DFT results

1. gaseous WF3Cl2⁺, singlet, cation of: dichlorotrifluorotungsten: ωB97X-D3(BJ) smallest F–W–F bond angle 86 degrees, widest angle at tungsten between two W–F bonds 171 degrees